Calculated properties

NaO (sodium peroxide) in No. 221 by AM05 → ΔEf -0.65 eV per atom; vs observed: Na2O2 (P-62m): formation enthalpy -510.9 kJ/mol, or -1.324 eV/atom (298 K)
GeNiPd in No. 129 by DFT-PBE → ΔEf -0.45 eV per atom
Ca₂HfO₆Ru in No. 12 by MACE-MPA-0 (machine-learned potential) → ΔEf -2.73 eV per atom
Au₂NiO₄Sc in No. 164 by DFT-PBE (remark: not the ground state) → ΔEf -1.37 eV per atom
S₅Se₃Zn₈ in No. 156 by DFT-PBEsol → ΔEf -0.75 eV per atom
Mn₃S₂Se in No. 119 by DFT (LDA) (remark: not the ground state; doubtful: it includes the strain energy of another functional's geometry) → ΔEf -0.32 eV per atom
CsCl-type LiPb by PBE+D3 → ΔEf -0.30 eV per atom; vs observed: formation enthalpy -61.2 kJ/mol, or -0.317 eV/atom (β-brass type, 298 K)
Mg2ZnCl6 in C2/m by PBEsol+D3(BJ) (remark: doubtful: it includes the strain energy of another functional's geometry) → ΔEf -1.75 eV per atom
Ta3Nb3Sn2 in Pmm2 by TPSS (remark: doubtful: it includes the strain energy of another functional's geometry) → ΔEf -0.14 eV per atom
Fe₂Mn₂Ni₁₁Pd in No. 38 by DFT-PBEsol → ΔEf -0.08 eV per atom
MoRu₃Si₃Zr₂ in No. 38 by rev-vdW-DF2 → ΔEf -0.70 eV per atom
Hf3NiSi4 in Pm by MACE-MPA-0 (machine-learned potential) → ΔEf -0.59 eV per atom